crystal & case & theory & remark & mean Born effective charge Z*_aa of Sc [e] & ⟨Z*_bb⟩ of Sc [e] & average Born effective charge of Sc along the c axis [e] & mean Born effective charge Z*_aa of O [e] & ⟨Z*_bb⟩ of O [e] & average Born effective charge of O along the c axis [e] \\
\hline
perovskite BaZrO3 with 2 Sc substituting for Zr and 1 O vacancy per 8 formula units & lowest-energy configuration found, zero stress, space group P4/mmm, pseudocubic axes with a ≤ b ≤ c & PBEsol on r2SCAN+rVV10 geometries & not checked against measurements; its symmetry isn't settled & 4.60 & 4.60 & 2.86 & -2.88 & -2.88 & -2.81 \\